DFT results

| compound | symmetry | theory | result |
|---|---|---|---|
| AgZn2GaSe4 | I-4 | r²SCANh | calculated band gap 1.61 eV |
| Rb3O | P63/mcm | DFT-r2SCAN | formation energy -0.81 eV per atom |